Within r2SCAN, an O atom (neighbours Ga at 1.78 Å (which has 4 O), Ga at 1.95 Å (5 O), Ga at 1.96 Å (5 O)) in amorphous InGaZnO₄ quenched at 270 K/ps (defect-free, melt-quenched sample 7) (remark: not checked against measurements; a learned potential made the glass) is found to have an initial-state O 1s binding-energy shift (relative to its element's mean in the defect-free film) of -0.42 eV.
An O atom (bonded to 2 Ga and 1 Zn; 2.86 Å from the defect) at an O vacancy holding two H (charge +2; as one H on metal and a hydroxyl; the missing O was bonded to 1 Ga and 3 Zn; nearest metals Ga at 1.7 Å, Zn at 2.0 Å, Zn at 2.1 Å, Zn at 2.4 Å and Ga at 3.3 Å) in amorphous 1:3:6 indium-gallium-zinc oxide was studied in r2SCAN (remark: not checked against measurements; a learned potential made the glass; includes a lasting rearrangement of the glass; without the cell's charged background, about 0.2 eV higher per unit of positive charge; with the core hole its sign may differ), where its initial-state O 1s binding-energy shift (relative to its element's mean in the defect-free film) equals 0.18 eV and its initial-state O 1s binding-energy shift (relative to the same atom without the defect) equals -0.09 eV.
Within r2SCAN, an O atom (bonded to 1 Ga and 2 Zn; 2.84 Å from the defect) at an O vacancy (charge +2; the missing O was bonded to 1 In, 1 Ga and 2 Zn; nearest metals Zn at 2.1 Å, Zn at 2.2 Å, In at 2.4 Å, Ga at 2.5 Å and In at 3.0 Å) in amorphous 2:1:3 indium-gallium-zinc oxide (remark: not checked against measurements; a learned potential made the glass; without the cell's charged background, about 0.2 eV higher per unit of positive charge; with the core hole its sign may differ) is found to have an initial-state O 1s binding-energy shift (relative to its element's mean in the defect-free film) of 0.70 eV and an initial-state O 1s binding-energy shift (relative to the same atom without the defect) of 0.33 eV.
An O atom (bonded to 4 In; 3.27 Å from the defect) at an O vacancy holding one H (charge +1; as H on metal; the missing O was bonded to 3 In; nearest metals In at 2.1 Å, In at 2.2 Å, In at 2.3 Å, In at 3.5 Å and In at 3.8 Å) in amorphous 10:1:1 indium-gallium-zinc oxide was studied in r2SCAN (remark: not checked against measurements; a learned potential made the glass; without the cell's charged background, about 0.2 eV higher per unit of positive charge; with the core hole its sign may differ), where its initial-state O 1s binding-energy shift (relative to its element's mean in the defect-free film) equals 0.30 eV and its initial-state O 1s binding-energy shift (relative to the same atom without the defect) equals 0.15 eV.